First-principles data

At the SevenNet-l3i5 (machine-learned potential) level, Mg4SSe2Te (space group C222) (C222 order) shows an atomic volume of 28 A^3/atom.